initially bare cubic TaN(100), then modified (added Cl: 1.3 per nm²), recoil ejection of Cl from the surface, outermost Cl atom with 1 Cl-Ta bond to the surface, 4.672 eV recoil along the outward surface normal, 0.77 nm² cell, 0 K, single trajectory
functional: r²SCAN molecular dynamics
remark: the fragment may still share charge with the slab where its flight was stopped
displacement of Cl along the outward surface normal after 10.37 fs: 0.51 Å
displacement of Cl along the outward surface normal after 22.63 fs: 1.04 Å
displacement of Cl along the outward surface normal after 36.84 fs: 1.57 Å
displacement of Cl along the outward surface normal after 50.3 fs: 2.02 Å
displacement of Cl along the outward surface normal after 67.14 fs: 2.53 Å

aminated monoclinic HfO2(001), with 3.8 bridging NH2 and 3.8 bridging OH per nm², then modified (added HCl: 1.9 per nm²), recoil ejection of Cl from the surface, Cl atom 0.96 Å below the topmost atom, with 2 Cl-Hf bonds to the surface, 6.975 eV recoil along the outward surface normal, 1.06 nm² cell, 0 K, single trajectory
functional: r²SCAN molecular dynamics
displacement of Cl along the outward surface normal after 65.68 fs: 3.51 Å
displacement of Cl along the outward surface normal after 77.68 fs: 4.05 Å
displacement of Cl along the outward surface normal after 89.68 fs: 4.56 Å
displacement of Cl along the outward surface normal after 101.68 fs: 5.04 Å